Simulation summary

PtSi [No. 198], fixed CoSi cell / DFT-PBEsol / ⟨dNN⟩ 2.256 angstrom / average distance from the Pt site to its 13 nearest neighbors 2.532 angstrom
Fe2PtNi [Pmmm], on the lattice of Ru2PtNi / DFT (r2SCAN) / ⟨dNN⟩ 2.562 angstrom / average distance from the Fe site to its 12 nearest neighbors 2.662 angstrom
AlGaSe3 [No. 74], fixed GaAlS3 cell / DFT-PBEsol / ⟨dNN⟩ 2.325 angstrom / mean first-shell distance at the Se site 2.405 angstrom
TlScS2 [No. 194], under +1.8% shear between [0001] and [1-100] / DFT (r2SCAN) / ⟨dNN⟩ 2.737 angstrom / minimum first-shell distance around S 2.597 angstrom / d_max from S to its first coordination shell 2.609 angstrom
GaMn3N [No. 221], biaxially strained by +1.5% in the (001) plane, cell otherwise fixed / DFT-PBE / ⟨dNN⟩ 2.058 angstrom / minimum first-shell distance around Mn 1.886 angstrom / d_max from Mn to its first coordination shell 1.915 angstrom
MoW3TeSe7 [No. 6], biaxially strained by +3% in the (001) plane, cell otherwise fixed / PBE+D3(BJ) / ⟨dNN⟩ 2.576 angstrom / minimum first-shell distance around Se 2.516 angstrom / d_max from Se to its first coordination shell 2.728 angstrom
Co6MoW [No. 187], +2% strain along [0001], no Poisson relaxation / DFT-PBE / ⟨dNN⟩ 2.501 angstrom / minimum first-shell distance around Mo 2.552 angstrom / d_max from Mo to its first coordination shell 2.573 angstrom
Cd3Zr [No. 139], fixed ZrAl3 cell / DFT (r2SCAN) / ⟨dNN⟩ 2.827 angstrom / average distance from the Cd site to its 12 nearest neighbors 2.901 angstrom
AlIn2Sb3 [No. 119], fixed In2GaSb3 cell / DFT-PBEsol / ⟨dNN⟩ 2.747 angstrom / average distance from the Al site to its 4 nearest neighbors 2.693 angstrom
W2MoS4Se2, sheet, +1% biaxial strain in its plane / DFT-PBEsol / ⟨dNN⟩ 2.428 angstrom / geometric thickness (center to center of the outermost atoms) 3.276 angstrom / minimum first-shell distance around Se 2.519 angstrom / d_max from Se to its first coordination shell 2.531 angstrom
Cd2ScKF8 [No. 8], +1.5% strain along [010], no Poisson relaxation / DFT-PBE / ⟨dNN⟩ 2.108 angstrom / minimum first-shell distance around Sc 1.926 angstrom / d_max from Sc to its first coordination shell 2.108 angstrom
VHf2Se6, freestanding sheet, biaxial in-plane strain ε = +1.2% / DFT-PBEsol / ⟨dNN⟩ 2.578 angstrom / geometric thickness (center to center of the outermost atoms) 3.193 angstrom / minimum first-shell distance around Hf 2.619 angstrom / d_max from Hf to its first coordination shell 2.686 angstrom
InCu2ScO4 [No. 12], +1.5% strain along [001], no Poisson relaxation / DFT (r2SCAN) / ⟨dNN⟩ 1.916 angstrom / minimum first-shell distance around In 2.182 angstrom / d_max from In to its first coordination shell 2.217 angstrom
ZnGeO3 [No. 12], fixed ZnSnO3 cell / DFT-PBE / ⟨dNN⟩ 1.925 angstrom / average distance from the Ge site to its 6 nearest neighbors 2.053 angstrom
TaN [No. 216], fixed HfN cell / DFT-PBEsol / ⟨dNN⟩ 2.108 angstrom / average distance from the Ta site to its 4 nearest neighbors 2.108 angstrom
HfZnCu2Se4 [No. 82], +2% strain along [001], no Poisson relaxation / DFT-PBEsol / ⟨dNN⟩ 2.438 angstrom / minimum first-shell distance around Se 2.417 angstrom / d_max from Se to its first coordination shell 2.534 angstrom
VGe3 [No. 223], +2.4% strain along [111], no Poisson relaxation / DFT-PBEsol / ⟨dNN⟩ 2.595 angstrom / minimum first-shell distance around Ge 2.527 angstrom / d_max from Ge to its first coordination shell 3.128 angstrom
Bi2Pd3S2 [No. 12], fixed Ni3Bi2S2 cell / DFT-PBE / ⟨dNN⟩ 2.456 angstrom / average distance from the Pd site to its 2 nearest neighbors 2.339 angstrom
TiZr2Sr3O9 [No. 65], under +0.75% shear between [010] and [100] / DFT-PBEsol (remark: doubtful: the cell may not be fully relaxed) / ⟨dNN⟩ 2.118 angstrom / minimum first-shell distance around Ti 1.927 angstrom
AgCo3 [No. 44], under +3% shear between [001] and [010] / DFT-PBEsol / ⟨dNN⟩ 2.424 angstrom / minimum first-shell distance around Ag 2.566 angstrom / d_max from Ag to its first coordination shell 2.765 angstrom
Cd2Mg2TeSe3 [No. 160], fixed Mg2Zn2TeSe3 cell / DFT-PBEsol / ⟨dNN⟩ 2.518 angstrom / average distance from the Cd site to its 4 nearest neighbors 2.574 angstrom
Al2In3As2Sb3 [No. 44], -3% strain along [001], no Poisson relaxation / DFT-PBE / ⟨dNN⟩ 2.645 angstrom / minimum first-shell distance around In 2.668 angstrom / d_max from In to its first coordination shell 2.804 angstrom
CuPt-ordered GaInAs2 / DFT (LDA) / ⟨dNN⟩ 2.480 angstrom / cell parameter a 4.117 angstrom / unit cell dimension c 20.23 angstrom / average distance from the As site to its 4 nearest neighbors 2.525 angstrom
Na2PF [No. 143], +1.5% strain along [0001], no Poisson relaxation / DFT-PBEsol / ⟨dNN⟩ 2.193 angstrom / minimum first-shell distance around P 1.900 angstrom / d_max from P to its first coordination shell 2.080 angstrom